{"formula": "AlN", "sg": "P63mc", "case": "ordered alloy with B on 1 of 8 Al sites, wurtzite structure, neutral Al7BN8 cell of symmetry P3m1, in tension along [0001], other stresses relaxed", "xc": "DFT-PBEsol", "remark": "the structure may change to another form before the highest stress", "Cauchy stress at 22.8% tensile strain [GPa]": 32.7}
{"formula": "Ge", "sg": "No. 227", "case": "ordered alloy formed by replacing 1 out of every 16 Ge atoms with As, neutral Ge15As supercell, space group F-43m, uniaxial tension along [111], all other stress components relaxed", "xc": "DFT-PBEsol", "Cauchy stress at 15% tensile strain [GPa]": 11.5, "Cauchy stress at 17.5% tensile strain [GPa]": 12.0, "Cauchy stress at 18.6% tensile strain [GPa]": 12.0, "Cauchy stress at 20% tensile strain [GPa]": 12.0, "Cauchy stress at 22.5% tensile strain [GPa]": 10.6}